r2SCAN meta-GGA gives a V_O–2F complex near the a-Al2O3/β-Ga2O3(-201) interface (1.1 Å into β-Ga2O3 from interface 1) (remark: one site in one model; shallow levels aren't counted; includes a wider rearrangement of the stack) a favoured charge state q at E_F = E_VBM of β-Ga2O3 of 2 e and a lowest-formation-energy charge state, E_F at CBM of β-Ga2O3 of 0.00 e.